* Pd2AuAg (Fm-3m): PET-MAD-S 1.6 (machine-learned potential) lowest optical phonon at the zone centre (negative if imaginary) 115.5 cm⁻¹
* PbTiO3 (P4mm): PBE0 calculated band gap 3.5 eV